Calculated properties

RuUB (Pnma), NM calculation | DFT (r2SCAN) | volume: 14.5 Å³/atom
Pt7Sm3Sb4 (C2/m) | DFT (r2SCAN) | bulk modulus: 134 GPa
PuUCl8 (I-4) | hybrid DFT (HSE06) | band gap by HSE06: 1.57 eV
CuLi3O2 (Ibam) | r2SCANh | net magnetic moment: 0.00 μB/atom
Ir5VScB3 (Cmmm) | DFT (PBE) | net magnetic moment: 0.00 μB/atom
Cr6In2Se5S7 (Imm2) | DFT (r2SCAN) | formation energy: -0.90 eV/atom
Cd2AgTlTe3 (R3m) | hybrid DFT (HSE06) | calculated least direct gap: 0.35 eV
Bi3SeS2I3 (P31m) | r2SCAN+D4 | density: 6.26 g/cm³ | energy above competing phases: 30 meV/atom